Calculated properties

When Sc2TeSe2 in Immm, no. 71 is calculated with DFT (r2SCAN), the band edge's slope at 300 K (conduction edge at a fixed lattice) is -0.09 meV/K, the band edge's zero point shift (conduction edge at a fixed lattice) is -38 meV and the band edge's shift at 300 K (conduction edge at a fixed lattice) is -50 meV.
We ran DFT (r2SCAN) on In3AlP4 in P-43m and found that its band edge's slope at 300 K (valence edge at a fixed lattice) is 0.15 meV/K, its band edge's zero point shift (valence edge at a fixed lattice) is 34 meV and its band edge's shift at 300 K (valence edge at a fixed lattice) is 65 meV.
We ran DFT (r2SCAN) on ordered Mg0.25Zn0.75O in Pmn21, no. 31 and found that its band edge's slope at 300 K (valence edge at a fixed lattice) is 0.23 meV/K, its band edge's zero point shift (valence edge at a fixed lattice) is 185 meV and its band edge's shift at 300 K (valence edge at a fixed lattice) is 222 meV.
We ran DFT (r2SCAN) on Zn3Cu6As4S12 in R3, no. 146 and found that its band edge's slope at 300 K (valence edge at a fixed lattice) is -0.03 meV/K, its band edge's zero point shift (valence edge at a fixed lattice) is 11 meV and its band edge's shift at 300 K (valence edge at a fixed lattice) is 1 meV.
When wurtzite cadmium monosulfide is calculated with DFT (r2SCAN), the band edge's slope at 300 K (conduction edge at a fixed lattice) is -0.25 meV/K, the band edge's zero point shift (conduction edge at a fixed lattice) is -36 meV and the band edge's shift at 300 K (conduction edge at a fixed lattice) is -93 meV.
When corundum (aluminum(III) oxide) is calculated with DFT (r2SCAN), the band edge's slope at 300 K (valence edge at a fixed lattice) is 0.32 meV/K, the band edge's zero point shift (valence edge at a fixed lattice) is 437 meV and the band edge's shift at 300 K (valence edge at a fixed lattice) is 473 meV.
When zinc-blende InP in F-43m is calculated with DFT (r2SCAN), the band edge's slope at 300 K (conduction edge at a fixed lattice) is -0.15 meV/K, the band edge's zero point shift (conduction edge at a fixed lattice) is -20 meV and the band edge's shift at 300 K (conduction edge at a fixed lattice) is -54 meV.
When InCu2BS4 in I-4, no. 82 is calculated with DFT (r2SCAN), the band edge's slope at 300 K (valence edge at a fixed lattice) is 0.11 meV/K, the band edge's zero point shift (valence edge at a fixed lattice) is 39 meV and the band edge's shift at 300 K (valence edge at a fixed lattice) is 58 meV.
When 2H-MoSe2 in P63/mmc is calculated with DFT (r2SCAN), the band edge's slope at 300 K (valence edge at a fixed lattice) is 0.01 meV/K, the band edge's zero point shift (valence edge at a fixed lattice) is 5 meV and the band edge's shift at 300 K (valence edge at a fixed lattice) is 7 meV.
We ran DFT (r2SCAN) on AlCdAsSe in R3m, no. 160 and found that its band edge's slope at 300 K (conduction edge at a fixed lattice) is -0.19 meV/K, its band edge's zero point shift (conduction edge at a fixed lattice) is -24 meV and its band edge's shift at 300 K (conduction edge at a fixed lattice) is -69 meV.
When ZrSe3 in P21/m is calculated with DFT (r2SCAN), the band edge's slope at 300 K (conduction edge at a fixed lattice) is -0.13 meV/K, the band edge's zero point shift (conduction edge at a fixed lattice) is -45 meV and the band edge's shift at 300 K (conduction edge at a fixed lattice) is -61 meV.
When CuBSeS in Cc, no. 9 is calculated with DFT (r2SCAN), the band edge's slope at 300 K (valence edge at a fixed lattice) is -0.06 meV/K, the band edge's zero point shift (valence edge at a fixed lattice) is 11 meV and the band edge's shift at 300 K (valence edge at a fixed lattice) is -5 meV.
When magnesium metagermanate ilmenite is calculated with DFT (r2SCAN), the band edge's slope at 300 K (valence edge at a fixed lattice) is 0.45 meV/K, the band edge's zero point shift (valence edge at a fixed lattice) is 389 meV and the band edge's shift at 300 K (valence edge at a fixed lattice) is 451 meV.
When rock-salt magnesium monosulfide is calculated with DFT (r2SCAN), the band edge's slope at 300 K (valence edge at a fixed lattice) is 0.31 meV/K, the band edge's zero point shift (valence edge at a fixed lattice) is 133 meV and the band edge's shift at 300 K (valence edge at a fixed lattice) is 183 meV.
We ran DFT (r2SCAN) on RhSbSe in P213 and found that its band edge's slope at 300 K (valence edge at a fixed lattice) is 0.19 meV/K, its band edge's zero point shift (valence edge at a fixed lattice) is 28 meV and its band edge's shift at 300 K (valence edge at a fixed lattice) is 67 meV.
We ran DFT (r2SCAN) on ordered Sc0.5Al0.5N in Pmc21, no. 26 and found that its band edge's slope at 300 K (conduction edge at a fixed lattice) is -0.22 meV/K, its band edge's zero point shift (conduction edge at a fixed lattice) is -177 meV and its band edge's shift at 300 K (conduction edge at a fixed lattice) is -216 meV.